First-principles data

Calculations on the gas-phase addition MoO2I2 + SiH4 → Mo(SiH3O)(OH)I2 with ωB97X-D3(BJ) yield an activation entropy at 298 K and 1 bar (from separated reactants, singlet path) of -148.3 J/(mol K) and a zero-point contribution to the activation enthalpy (from separated reactants, singlet path) of -0.5 kJ/mol.

With HISS, we obtain for a vacancy of Hf in HfO2 (Pca21) (net spin 1 μB at charge -1 and 0 μB at charge -2) (remark: such values missed their lab check) a relaxation energy (charge -1, from the geometry of charge -2) of 1.64 eV, a Huang Rhys factor (charge -1, from the geometry of charge -2) of 41, an effective phonon energy (charge -1, along the -1/-2 configuration coordinate) of 36 meV, a relaxation energy (charge -2, from the geometry of charge -1) of 1.71 eV, a Huang Rhys factor (charge -2, from the geometry of charge -1) of 40 and an effective phonon energy (charge -2, along the -1/-2 configuration coordinate) of 39 meV.

With scalar-relativistic ωB97M-V, we obtain for the isolated neutral Cr–Ag diatomic system (lowest-energy state found, with respect to the isolated atoms) (remark: not checked against measurements) an interaction energy (0.25 Å apart) of 11460.4 eV, an interaction energy (0.3 Å apart) of 7393.5 eV, an interaction energy (0.35 Å apart) of 4969.0 eV, an interaction energy (0.4 Å apart) of 3466.7 eV, an interaction energy (0.45 Å apart) of 2491.0 eV and an interaction energy (0.5 Å apart) of 1840.2 eV.

With r2SCAN meta-GGA, we obtain for an O atom (bonded to 2 In and 1 Zn; 3.11 Å from the defect) at interstitial H (charge -1; as a hydroxyl; nearest metals Ga at 2.4 Å, Zn at 2.7 Å, Ga at 2.8 Å, Zn at 2.8 Å and Zn at 3.0 Å) in amorphous In-Ga-Zn-O (In:Ga:Zn = 3:1:1) (remark: such values missed their lab check; a learned potential made the glass; it may ionize in a larger cell; metals trap two of the electrons, and in HSE06 such forms are almost never as stable as charge +1; includes a lasting rearrangement of the glass) a quadrupole coupling C_Q of ¹⁷O of 4.79 MHz and a field-gradient asymmetry η of 0.35.